{"formula": "reaction IrO(MeCp)* → IrO* + (MeCp)* on Ir(111)", "xc": "harmonic transition-state theory on rev-vdW-DF2", "remark": "this method missed its lab check on barriers; the path may rise further; only an estimate, as no saddle converged", "log10 of the forward rate constant in s⁻¹ (200 °C)": 2.8, "log10 of the forward rate constant in s⁻¹ (300 °C)": 4.9, "log10 of the forward rate constant in s⁻¹ (400 °C)": 6.3, "log10 of the backward rate constant in s⁻¹ (300 °C, per site at unit coverages)": -0.3}
{"formula": "the reaction CH3NC(CH3)NC* → CH2NC(CH3)NC* + H* on Ru(10-15)", "xc": "harmonic transition-state theory on RPBE//rev-vdW-DF2", "log10 of the forward rate constant in s⁻¹ (200 °C)": 6.3, "log10 of the forward rate constant in s⁻¹ (300 °C)": 7.3, "log10 of the forward rate constant in s⁻¹ (400 °C)": 8.1, "log10 of the backward rate constant in s⁻¹ (300 °C, per site at unit coverages)": 5.2}
{"formula": "reaction H2* → 2 H* on Al-terminated RuAl(100) precovered with 1.9 tmm per nm²", "case": "1.07 nm² cell, tmm: trimethylenemethane", "xc": "harmonic transition-state theory on rev-vdW-DF2", "remark": "this method missed its lab check on clean surfaces' barriers", "log10 of the forward rate constant in s⁻¹ (200 °C)": 2.3, "log10 of the forward rate constant in s⁻¹ (300 °C)": 3.6, "log10 of the forward rate constant in s⁻¹ (400 °C)": 4.5, "log10 of the backward rate constant in s⁻¹ (300 °C, per site at unit coverages)": 3.6, "log10 of the reaction probability per collision from the gas (300 °C, if the layer doesn't block it)": -8.1}
{"formula": "bond scission of adsorbed SiClCH3 that gives SiCH3* and Cl* on cobalt (0001)", "xc": "harmonic transition-state theory on optB88-vdW//rev-vdW-DF2", "remark": "the same calculation in rev-vdW-DF2 missed its lab check on barriers", "log10 of the forward rate constant in s⁻¹ (200 °C)": 11.6, "log10 of the forward rate constant in s⁻¹ (300 °C)": 11.7, "log10 of the forward rate constant in s⁻¹ (400 °C)": 11.8, "log10 of the backward rate constant in s⁻¹ (300 °C, per site at unit coverages)": 7.5}
{"formula": "H atom transfer from adsorbed CH3CCHCCH3 to the Al-terminated θ-CuAl2(001) surface, leaving CH3CCHCCH2*", "xc": "harmonic transition-state theory on RPBE//rev-vdW-DF2", "log10 of the forward rate constant in s⁻¹ (200 °C)": 1.0, "log10 of the forward rate constant in s⁻¹ (300 °C)": 3.0, "log10 of the forward rate constant in s⁻¹ (400 °C)": 4.5, "log10 of the backward rate constant in s⁻¹ (300 °C, per site at unit coverages)": 2.9}
{"formula": "the reaction Al(CH3)Cl2* → AlCl2* + CH3* on Mo(321)", "xc": "harmonic transition-state theory on RPBE//rev-vdW-DF2", "log10 of the forward rate constant in s⁻¹ (200 °C)": 9.4, "log10 of the forward rate constant in s⁻¹ (300 °C)": 10.0, "log10 of the forward rate constant in s⁻¹ (400 °C)": 10.5, "log10 of the backward rate constant in s⁻¹ (300 °C, per site at unit coverages)": 4.5, "log10 of the reaction probability per collision from the gas (300 °C)": 0.0}
{"formula": "the reaction HCN* → CN* + H* on Sc/Si-terminated ScSi(010) (axes c < a < b)", "xc": "harmonic transition-state theory on RPBE//rev-vdW-DF2", "remark": "the program warned about an electronic state", "log10 of the forward rate constant in s⁻¹ (200 °C)": 8.3, "log10 of the forward rate constant in s⁻¹ (300 °C)": 9.2, "log10 of the forward rate constant in s⁻¹ (400 °C)": 9.8, "log10 of the backward rate constant in s⁻¹ (300 °C, per site at unit coverages)": 2.1, "log10 of the reaction probability per collision from the gas (300 °C)": 0.0}
{"formula": "H atom transfer from adsorbed HCN to the Si-terminated NiSi2(111) surface, leaving CN*", "xc": "harmonic transition-state theory on rev-vdW-DF2", "remark": "this method missed its lab check on barriers", "log10 of the forward rate constant in s⁻¹ (200 °C)": 6.5, "log10 of the forward rate constant in s⁻¹ (300 °C)": 7.8, "log10 of the forward rate constant in s⁻¹ (400 °C)": 8.7, "log10 of the backward rate constant in s⁻¹ (300 °C, per site at unit coverages)": 4.9, "log10 of the reaction probability per collision from the gas (300 °C)": -2.1}
{"formula": "splitting of CCHC(O)CHC* into co-products CCHCO* and CHC* on the (211) face of rhodium", "xc": "harmonic transition-state theory on optB88-vdW//rev-vdW-DF2", "remark": "the same calculation in rev-vdW-DF2 missed its lab check on barriers", "log10 of the forward rate constant in s⁻¹ (200 °C)": 7.0, "log10 of the forward rate constant in s⁻¹ (300 °C)": 8.1, "log10 of the forward rate constant in s⁻¹ (400 °C)": 8.9, "log10 of the backward rate constant in s⁻¹ (300 °C, per site at unit coverages)": 2.0}
{"formula": "CH3CCHC(CH3)O(a) → CH3C(CH)O(a) + CH3C(a), CoAl(110), Al/Co termination", "xc": "harmonic transition-state theory on rev-vdW-DF2", "remark": "this method missed its lab check on barriers", "log10 of the forward rate constant in s⁻¹ (200 °C)": 8.7, "log10 of the forward rate constant in s⁻¹ (300 °C)": 9.6, "log10 of the forward rate constant in s⁻¹ (400 °C)": 10.2, "log10 of the backward rate constant in s⁻¹ (300 °C, per site at unit coverages)": 2.6}
{"formula": "the reaction Ni(Me-amd)* → Ni* + Me-amd* on Ni(111)", "case": "Me-amd: N,N'-dimethylacetamidinate", "xc": "harmonic transition-state theory on RPBE//rev-vdW-DF2", "log10 of the forward rate constant in s⁻¹ (200 °C)": 9.6, "log10 of the forward rate constant in s⁻¹ (300 °C)": 10.2, "log10 of the forward rate constant in s⁻¹ (400 °C)": 10.6, "log10 of the backward rate constant in s⁻¹ (300 °C, per site at unit coverages)": 11.3}
{"formula": "AlBrCl(ads) → AlCl(ads) + Br(ads) on Al3Sc(111) with mixed Al/Sc termination", "xc": "harmonic transition-state theory on RPBE//rev-vdW-DF2", "log10 of the forward rate constant in s⁻¹ (200 °C)": 11.5, "log10 of the forward rate constant in s⁻¹ (300 °C)": 11.7, "log10 of the forward rate constant in s⁻¹ (400 °C)": 11.8, "log10 of the backward rate constant in s⁻¹ (300 °C, per site at unit coverages)": 10.1}
{"formula": "surface dissociation of adsorbed P2 to 2 adsorbed P atoms on the silicon-terminated (10-12) facet of NbSi2", "xc": "harmonic transition-state theory on optB88-vdW//rev-vdW-DF2", "remark": "the same calculation in rev-vdW-DF2 missed its lab check on barriers; the surface itself rearranges", "log10 of the forward rate constant in s⁻¹ (200 °C)": 5.3, "log10 of the forward rate constant in s⁻¹ (300 °C)": 6.6, "log10 of the forward rate constant in s⁻¹ (400 °C)": 7.6}
{"formula": "SiBrCl2* → SiBrCl* + Cl* on the Si-terminated tetragonal MoSi2(112) surface", "xc": "harmonic transition-state theory on RPBE//rev-vdW-DF2", "remark": "the saddle is mainly another motion than the bond's breaking", "log10 of the forward rate constant in s⁻¹ (200 °C)": 6.5, "log10 of the forward rate constant in s⁻¹ (300 °C)": 7.4, "log10 of the forward rate constant in s⁻¹ (400 °C)": 8.1, "log10 of the backward rate constant in s⁻¹ (300 °C, per site at unit coverages)": 5.9}
{"formula": "Si3H8(ad) + Br(ad) → SiH3SiH2SiH2(ad) + HBr(ad) on TiSi2(021) (C49 phase, Si termination, a < c < b)", "xc": "harmonic transition-state theory on rev-vdW-DF2", "remark": "this method missed its lab check on barriers; an adsorbate has partly split", "log10 of the forward rate constant in s⁻¹ (200 °C, per site at unit coverages)": 0.1, "log10 of the forward rate constant in s⁻¹ (300 °C, per site at unit coverages)": 2.6, "log10 of the forward rate constant in s⁻¹ (400 °C, per site at unit coverages)": 4.2}
{"formula": "Ta(CH3O)(NH3)* → Ta(CH3OH)(NH2)* on the N-terminated ε-TaN(10-11) surface", "xc": "harmonic transition-state theory on r²SCAN+rVV10//rev-vdW-DF2", "remark": "the same calculation in rev-vdW-DF2 missed its lab check on barriers", "log10 of the forward rate constant in s⁻¹ (200 °C)": 0.8, "log10 of the forward rate constant in s⁻¹ (300 °C)": 2.8, "log10 of the forward rate constant in s⁻¹ (400 °C)": 4.2, "log10 of the backward rate constant in s⁻¹ (300 °C)": 8.5}
{"formula": "bond scission of adsorbed HCOO that gives HCO* and O* on copper (111)", "xc": "harmonic transition-state theory on RPBE//rev-vdW-DF2", "log10 of the forward rate constant in s⁻¹ (200 °C)": -10.8, "log10 of the forward rate constant in s⁻¹ (300 °C)": -6.7, "log10 of the forward rate constant in s⁻¹ (400 °C)": -3.9, "log10 of the backward rate constant in s⁻¹ (300 °C, per site at unit coverages)": 10.2}
{"formula": "decomposition of surface-bound PH3 to PH2* and H* on Ru/Si-terminated CsCl-type RuSi (110)", "xc": "harmonic transition-state theory on rev-vdW-DF2", "remark": "this method missed its lab check on barriers; the saddle is mainly another motion than the bond's breaking", "log10 of the forward rate constant in s⁻¹ (200 °C)": 9.1, "log10 of the forward rate constant in s⁻¹ (300 °C)": 9.6, "log10 of the forward rate constant in s⁻¹ (400 °C)": 9.9, "log10 of the backward rate constant in s⁻¹ (300 °C, per site at unit coverages)": 8.3, "log10 of the reaction probability per collision from the gas (300 °C)": 0.0}
{"formula": "the reaction SiH2OC(CH3)(CHC(CH3)(O))* → acac* + SiH2* on Ni/Si-terminated NiSi(111)", "case": "acac: acetylacetonate", "xc": "harmonic transition-state theory on r²SCAN+rVV10//rev-vdW-DF2", "remark": "the same calculation in rev-vdW-DF2 missed its lab check on barriers; a lower path, on which other bonds change too, may exist", "log10 of the forward rate constant in s⁻¹ (200 °C)": 2.2, "log10 of the forward rate constant in s⁻¹ (300 °C)": 4.3, "log10 of the forward rate constant in s⁻¹ (400 °C)": 5.8, "log10 of the backward rate constant in s⁻¹ (300 °C, per site at unit coverages)": 2.7}
{"formula": "surface reaction CH3CH(ads) + O(ads) → CH2CH(ads) + OH(ads) on Pt(111)", "xc": "harmonic transition-state theory on rev-vdW-DF2", "remark": "this method missed its lab check on barriers", "log10 of the forward rate constant in s⁻¹ (200 °C, per site at unit coverages)": 2.5, "log10 of the forward rate constant in s⁻¹ (300 °C, per site at unit coverages)": 4.4, "log10 of the forward rate constant in s⁻¹ (400 °C, per site at unit coverages)": 5.7, "log10 of the backward rate constant in s⁻¹ (300 °C, per site at unit coverages)": 2.9}
{"formula": "reaction Ti(N(CH3)2)2* + H* → Ti(N(CH3)2)* + HN(CH3)2* on N/Ti-terminated TiN(100)", "xc": "harmonic transition-state theory on RPBE//rev-vdW-DF2", "remark": "the saddle is only one stage's, and another may be higher; DFT didn't follow the whole path", "log10 of the forward rate constant in s⁻¹ (200 °C, per site at unit coverages)": -3.2, "log10 of the forward rate constant in s⁻¹ (300 °C, per site at unit coverages)": -0.2, "log10 of the forward rate constant in s⁻¹ (400 °C, per site at unit coverages)": 1.8, "log10 of the backward rate constant in s⁻¹ (300 °C, per site at unit coverages)": 9.2}
{"formula": "reaction (Cp)* → cyclo[CCHCHCHCH]* + H* on Al/Ni-terminated NiAl(110) precovered with 12.8 Al per nm²", "case": "0.94 nm² cell", "xc": "harmonic transition-state theory on RPBE//rev-vdW-DF2", "remark": "the surface itself rearranges", "log10 of the forward rate constant in s⁻¹ (200 °C)": -5.8, "log10 of the forward rate constant in s⁻¹ (300 °C)": -2.6, "log10 of the forward rate constant in s⁻¹ (400 °C)": -0.3}
{"formula": "the reaction Co(Me-amd)* + H* → Co* + HMe-amd* on Co/Si-terminated CoSi(100)", "case": "HMe-amd: N,N'-dimethylacetamidine, Me-amd: N,N'-dimethylacetamidinate", "xc": "harmonic transition-state theory on RPBE//rev-vdW-DF2", "remark": "the saddle is only one stage's, and another may be higher; DFT didn't follow the whole path", "log10 of the forward rate constant in s⁻¹ (200 °C, per site at unit coverages)": -4.5, "log10 of the forward rate constant in s⁻¹ (300 °C, per site at unit coverages)": -1.4, "log10 of the forward rate constant in s⁻¹ (400 °C, per site at unit coverages)": 0.8, "log10 of the backward rate constant in s⁻¹ (300 °C, per site at unit coverages)": 7.4}
{"formula": "the reaction Ti(CH3NCH2)* → Ti* + CH3NCH2* on Al-terminated Al3Ti(110)", "xc": "harmonic transition-state theory on optB88-vdW//rev-vdW-DF2", "remark": "the same calculation in rev-vdW-DF2 missed its lab check on barriers", "log10 of the forward rate constant in s⁻¹ (200 °C)": -1.8, "log10 of the forward rate constant in s⁻¹ (300 °C)": 0.7, "log10 of the forward rate constant in s⁻¹ (400 °C)": 2.5, "log10 of the backward rate constant in s⁻¹ (300 °C, per site at unit coverages)": 11.0}
{"formula": "the reaction Si3H8* → SiH3SiH2SiH2* + H* on Si-terminated CoSi2(111) precovered with 16.1 Si per nm²", "case": "1.12 nm² cell", "xc": "harmonic transition-state theory on optB88-vdW//rev-vdW-DF2", "remark": "the same calculation in rev-vdW-DF2 missed its lab check on clean surfaces' barriers", "log10 of the forward rate constant in s⁻¹ (200 °C)": 6.1, "log10 of the forward rate constant in s⁻¹ (300 °C)": 7.2, "log10 of the forward rate constant in s⁻¹ (400 °C)": 7.9, "log10 of the backward rate constant in s⁻¹ (300 °C, per site at unit coverages)": -0.1, "log10 of the reaction probability per collision from the gas (300 °C)": -4.4}
{"formula": "reaction Zr(N(CH3)2)* + H* → Zr* + HN(CH3)2* on Si-terminated ZrSi2(021) (axes c < a < b)", "xc": "harmonic transition-state theory on rev-vdW-DF2", "remark": "this method missed its lab check on barriers", "log10 of the forward rate constant in s⁻¹ (200 °C, per site at unit coverages)": -10.6, "log10 of the forward rate constant in s⁻¹ (300 °C, per site at unit coverages)": -6.7, "log10 of the forward rate constant in s⁻¹ (400 °C, per site at unit coverages)": -3.9, "log10 of the backward rate constant in s⁻¹ (300 °C, per site at unit coverages)": 4.7}
{"formula": "reaction of an adsorbed hydrogen atom with PtCl* to yield HCl* and an adsorbed platinum atom on the Si-terminated PtSi(011) facet (unit cell with b < a < c)", "xc": "harmonic transition-state theory on RPBE//rev-vdW-DF2", "remark": "only an estimate, as no saddle converged", "log10 of the forward rate constant in s⁻¹ (200 °C, per site at unit coverages)": -6.2, "log10 of the forward rate constant in s⁻¹ (300 °C, per site at unit coverages)": -2.6, "log10 of the forward rate constant in s⁻¹ (400 °C, per site at unit coverages)": 0.0, "log10 of the backward rate constant in s⁻¹ (300 °C, per site at unit coverages)": 13.1}
{"formula": "reaction Al(C2H5)2Br* → Al(C2H5)Br* + C2H5* on Al-terminated γ-TiAl(110)", "xc": "harmonic transition-state theory on RPBE//rev-vdW-DF2", "remark": "no saddle, as the path falls straight to the products", "log10 of the forward rate constant in s⁻¹ (200 °C)": 12.6, "log10 of the forward rate constant in s⁻¹ (300 °C)": 12.6, "log10 of the forward rate constant in s⁻¹ (400 °C)": 12.6, "log10 of the backward rate constant in s⁻¹ (300 °C, per site at unit coverages)": 9.5, "log10 of the reaction probability per collision from the gas (300 °C)": -2.0}
{"formula": "scission of N(CH3)2* into CH3NCH2* and H* on the (011) face of IrSi terminated by Si (axes b < a < c)", "xc": "harmonic transition-state theory on r²SCAN+rVV10//rev-vdW-DF2", "remark": "the same calculation in rev-vdW-DF2 missed its lab check on barriers", "log10 of the forward rate constant in s⁻¹ (200 °C)": 6.4, "log10 of the forward rate constant in s⁻¹ (300 °C)": 7.4, "log10 of the forward rate constant in s⁻¹ (400 °C)": 8.1, "log10 of the backward rate constant in s⁻¹ (300 °C, per site at unit coverages)": 8.4}
{"formula": "SiH2Br2* → SiH2Br* + Br* on the Si-terminated tetragonal WSi2(112) surface", "xc": "harmonic transition-state theory on optB88-vdW//rev-vdW-DF2", "remark": "the same calculation in rev-vdW-DF2 missed its lab check on barriers", "log10 of the forward rate constant in s⁻¹ (200 °C)": 9.8, "log10 of the forward rate constant in s⁻¹ (300 °C)": 10.2, "log10 of the forward rate constant in s⁻¹ (400 °C)": 10.5, "log10 of the backward rate constant in s⁻¹ (300 °C, per site at unit coverages)": -1.8, "log10 of the reaction probability per collision from the gas (300 °C)": -1.8}
{"formula": "surface reaction W(CH3)2(ads) + O(ads) → W(CH2)(CH3)(ads) + OH(ads) on W(110)", "xc": "harmonic transition-state theory on optB88-vdW//rev-vdW-DF2", "remark": "the same calculation in rev-vdW-DF2 missed its lab check on barriers", "log10 of the forward rate constant in s⁻¹ (200 °C, per site at unit coverages)": -0.7, "log10 of the forward rate constant in s⁻¹ (300 °C, per site at unit coverages)": 1.7, "log10 of the forward rate constant in s⁻¹ (400 °C, per site at unit coverages)": 3.4, "log10 of the backward rate constant in s⁻¹ (300 °C, per site at unit coverages)": 11.8}